Calculated properties

H2S on bare alpha-Al2O3(0001), coverage 0.73 per nm², intact | r2SCAN+rVV10 (remark: at best metastable, as a reacted form is lower in r2SCAN+rVV10) | shortest adsorbate–surface S–Al distance: 2.44 Å | shortest hydrogen bond donated by the adsorbate's S-H group, H···O distance: 2.04 Å | largest-magnitude change in S-H bond length on adsorption (signed): 0.032 Å
COS adsorbed on bare RuAl(110), coverage 1.00 per nm², intact | r2SCAN+rVV10 (remark: at best metastable, as a reacted form is lower in r2SCAN+rVV10) | shortest adsorbate–surface S–Al distance: 2.45 Å | shortest adsorbate–surface S–Ru distance: 2.41 Å | shortest adsorbate–surface C–Ru distance: 1.98 Å | shortest adsorbate–surface O–Al distance: 1.92 Å | largest-magnitude change in S-C bond length on adsorption (signed): 0.251 Å | largest-magnitude change in C-O bond length on adsorption (signed): 0.151 Å